Crystal; Symmetry; System; Functional; Remark; Result
Be13Si3B6C2; P1; (10-2) surface; r2SCAN meta-GGA; may be polar; surface energy 1.88 J/m²
rhombohedral MgPd6Ga8 intermetallic; R-3, #148; -; r2SCAN meta-GGA; -; calculated E_g 0.00 eV